Simulation summary

LAK on r²SCAN geometries run on a-InGaZnO4 obtained at a quenching rate of 3 K ps⁻¹, In atom (bonded to 5 O at 2.09 to 2.31 Å), non-defective cell, melt-quench realization 5 (remark: such values missed their lab check, which had only other elements; a learned potential made the glass) finished: C_Q(¹¹⁵In) = -142 MHz